Within r²SCAN on HSE06 geometries, the B–Y complex (B_Al–Y_Al) in w-AlN (charge +1, spin 1/2, about Cs symmetry, nucleus: N with 3 Al at 1.91 to 1.94 Å and 1 Y at 2.96 Å, with the most spin) (remark: in a test radical the isotropic part was over 25% off the all-electron value) is found to have an isotropic ¹⁴N hyperfine coupling a of 47.6 MHz and an axial ¹⁴N hyperfine coupling b (A∥ = a + 2b) of 36.0 MHz.